DFT results

Crystal & Space group & System & Functional & Frequency ω at which the normalized cumulative κ$_L$ of 100 nm grains reaches 50% [cm⁻¹] & Frequency ω at which the normalized cumulative κ$_L$ of 100 nm grains reaches 90% [cm⁻¹] \\
\hline
arsenopyrite-type AsRuS & - & at 600 K & r2SCAN meta-GGA & 115 & 195 \\
WMo3Te4S4 & P-6m2 & at 600 K & r2SCAN+rVV10 & 90 & 144 \\
As$_2$CoO$_6$ & P-31m & at 300 K & r2SCAN+U & 128 & 379 \\
Ca7NiIr2O12 & R32 & at 300 K & r2SCAN+U & 60 & 264 \\
Au$_3$Ho$_3$Sb$_4$ & I-43d & at 300 K & r2SCAN meta-GGA & 32 & 89 \\
PtSe & P4$_2$/mmc & at 300 K & r2SCAN meta-GGA & 64 & 129 \\
AlInO$_6$W & P-31c & at 300 K & r2SCAN meta-GGA & 90 & 250 \\
La2MgRuO6 & R-3 & at 300 K & r2SCAN meta-GGA & 83 & 476 \\